| Crystal | Space group | Theory | Result |
|---|---|---|---|
| rhombohedral Co3Ni3Pt | R3m | revPBE | near-Fermi-level density of states (DOS, window half-width ≈ 0.2 eV) 1.227 states/eV per atom; spin polarisation of the electronic states near the Fermi level -73.85 %; max. atomic spin moment ms 1.710 μB |
| β-Ni3Sb | Fm-3m | LDA | near-Fermi-level density of states (DOS, window half-width ≈ 0.2 eV) 0.681 states/eV per atom; mean carrier speed at the Fermi energy 5.072 10⁵ m/s |